Q: What does r2SCAN give for hexagonal Ba₅In₂Al₂IrO₁₃Cl (P6₃/mmc, No. 194)?
A: The computed energy band gap is 0.56 eV.

Q: What does r2SCAN+rVV10 give for CH3N4NaO2 (P21/c)?
A: The computed energy band gap is 4.21 eV.

Task: estimate the r2SCAN+rVV10 result for SmErIn2Se4 (P2/m) (remark: 4f levels left out).
Answer: computed energy band gap 0.69 eV

Q: What does HSE06 give for monoclinic NaTlN (C2/m, No. 12)?
A: The computed energy band gap is 0.00 eV.